Computed values

Formula	Symmetry	Case	Method	Remark	Result
Ga2Al4As3Sb3	P3m1	neutral As vacancy (next to 4 Al), 48-atom cell	DFT (r2SCAN)	-	computed occupied-unoccupied gap 0.000 eV
ordered CdS0.375Se0.625	P3m1	neutral missing Cd atom (site 1 of 8), 48-atom cell	r2SCAN+D3(BJ)-ATM	doubtful: the moment doesn't fit the electron count, so bands are partly filled on this k-mesh	net spin magnetic moment per cell 1.18 μB; maximum local spin moment 0.218 μB
FeGa3 (iron trigallide)	P4_2/mnm	Ga-site Hf (2-fold site), 1 in 24	DFT (r2SCAN)	doubtful	a 6.302 angstrom; cell length c 6.316 angstrom; doped-site bond distance d_avg, averaged over the 2 nearest neighbours 2.545 angstrom; volumetric strain based on volume per atom 0.924 %
HfTi4Se8Te2	P-3m1	Zr substituting for Ti (site 1 of 2), 1 in 12	rVV10	-	substitution energy -0.64 eV